DFT results

At the hybrid DFT (HSE06) level, the (11-20) surface of ordered AlAs₀.₅Sb₀.₅ in P3m1, no. 156 (film thickness 10.4 Å) shows an electron affinity of 3.71 eV. According to rVV10, a free-standing 2D crystal of MoSTe in Pmmn, no. 59 (1 layer thick) has a cleavage energy of 0.43 J/m². At the DFT (r2SCAN) level, the (001) surface of YCoAl2 in Cmcm (7.0 Å film) shows a surface energy of 1.67 J/m². At the HISS level, the (100) surface of D022 MoNi3 in I4/mmm (7.1 Å film) shows a density of states within about 0.2 eV of the Fermi level of 0.474 states/eV per atom.